Calculated properties

At the PBEsol level, polar orthorhombic Hf0.5Zr0.5O2 (Pca2₁) with N on 3.12% of anion sites, charge-compensated by vacancies on 1.56% of O sites ((111) film at 0% biaxial strain, one quasi-random Hf16Zr16O61N2 cell, single domain, axis 1 the long one and 3 along the polarization as counted from fluorite) (remark: not checked against measurements) shows a piezoelectric modulus d33,f of a laterally clamped film along the surface normal of -1.56 pm/V.